DFT results

substitutional F on the O site in amorphous In-Ga-O (In:Ga = 1:1), at an O position whose bonds measured 1.84 and 1.85 Å to Ga and 2.18 Å to In before the defect was introduced by HSE06 (remark: a learned potential made the glass; not checked against measurements; one site in one model) -> ΔE$_{rxn}$ of O vacancy filling (½F$_2$ reference, charge 0 → +1, E$_F$ = E$_C$, negative when favored) -4.02 eV, ΔE$_{rxn}$ of O vacancy filling (½F$_2$ reference, charge +2 → +1, E$_F$ = E$_C$, negative when favored) -4.74 eV